Simulation summary

Formula & Symmetry & System & Functional & Remark & Surface energy γ [J/m²] & expt. \\
\hline
disilicon dinitride oxide & Cmc2$_1$ & (110) facet, 9.4 Å slab & LDA & doubtful: it includes the strain energy of another functional's geometry & 2.09 & - \\
Fe2CoNi & Pmmm & (110) surface, 5.9 Å film & EAM (force field) & - & 1.59 & - \\
In$_3$P$_2$As & I-4m2 & (100) facet, 8.4 Å slab & PBE+D4 & doubtful: it includes the strain energy of another functional's geometry & 0.74 & - \\
NiAs-type SnCu & - & (10-10) facet, 14.1 Å slab & WC & doubtful: it includes the strain energy of another functional's geometry & 1.15 & - \\
NaCu$_4$Sb$_2$ & R-3m & (11-20) facet, 4.3 Å slab & r2SCAN & doubtful: it includes the strain energy of another functional's geometry & 0.76 & - \\
Zn$_5$SeTe$_4$ & R3m & (11-20) facet, 8.5 Å slab & r2SCAN & - & 0.30 & - \\
β-diniobium nitride & - & (10-10) facet, 4.6 Å slab & revPBE & doubtful: it includes the strain energy of another functional's geometry & 2.55 & - \\
Ta$_2$V$_3$CN$_4$ & I4/mmm & (110) facet, 8.4 Å slab & r2SCAN & doubtful: it includes the strain energy of another functional's geometry & 1.16 & - \\
fcc cobalt & - & (001) facet, 12.2 Å slab & EAM (force field) & - & 2.47 & Co (Fm-3m): mean surface energy = 2.282 J/m² (high temperature, near melting point) \\
Nb2WMo2 & R-3m & (10-11) surface, 11.3 Å film & PBEsol & - & 3.35 & - \\
gold & Fm-3m & (111) facet, 21.2 Å slab & WC & - & 0.99 & Au (fcc, Fm-3m): mean surface energy = 1.4 J/m² (solid surface tension) \\
Fe$_2$Co & Fmmm & (010) facet, 9.9 Å slab & PET-OMat-S (machine-learned potential) & - & 2.39 & - \\
Mg$_2$PCl & P3m1 & (11-20) facet, 9.9 Å slab & PBE & - & 0.58 & - \\
magnesium metagermanate & C2/m & (001) facet, 22.9 Å slab & r2SCAN & doubtful: it includes the strain energy of another functional's geometry & 1.46 & - \\
CV$_2$ & P-3m1 & (11-20) facet, 7.2 Å slab & PET-OMat-S (machine-learned potential) & - & 3.36 & - \\
delta-titanium hydride & - & (111) facet, 12.8 Å slab & SevenNet-l3i5 (machine-learned potential) & - & 0.83 & - \\
B2NP & R3m & (11-20) surface, 7.2 Å film & PBEsol & - & 0.72 & - \\
rocksalt potassium fluoride & - & (001) facet, 16.3 Å slab & PBEsol & doubtful: it includes the strain energy of another functional's geometry & 0.21 & - \\
beta-TaNO & P2$_1$/c & (001) facet, 10.1 Å slab & vdW-DF-cx & doubtful: it includes the strain energy of another functional's geometry & 2.07 & - \\
La$_3$ScIn$_2$ & P-3m1 & (10-10) facet, 14.4 Å slab & PET-MAD-S 1.6 (machine-learned potential) & - & 0.97 & - \\
tetragonal WSi2 & I4/mmm & (110) surface, 11.3 Å film & WC & doubtful: it includes the strain energy of another functional's geometry & 2.49 & - \\
SiGeO$_4$ & P-42$_1$m & (100) facet, 4.4 Å slab & PET-OMat-S (machine-learned potential) & - & 0.22 & - \\
gold(III) sulfide & Fdd2 & (010) facet, 10.6 Å slab & PBE+D4 & doubtful: it includes the strain energy of another functional's geometry & 0.72 & - \\
CdZn$_3$O$_4$ & Cm & (010) facet, 8.3 Å slab & PBEsol & - & 0.89 & - \\